Calculated properties

Compound  Case  Functional  Remark  Formation energy for charge 0 with the neutral as-built site as zero [eV]
a regular Si-Si bond near the interface of SiO2 on relaxed Si0.5Ge0.5(001)  0.5 Å into the Si0.5Ge0.5 from interface 1, at a site bonded to 1 Ge + 1 O + 2 Si, Fermi level at the VBM of Si0.5Ge0.5  DFT-r2SCAN  one site in one model; not checked against measurements  0.00
regular Si atom (as a self-trapping site) near the interface of SiO2 on Si(001) (model 4)  2.9 Å into the amorphous SiO2 from interface 1, at a site bonded to 4 O, Fermi level at the VBM of Si  HISS  one site in one model; not checked against measurements  0.00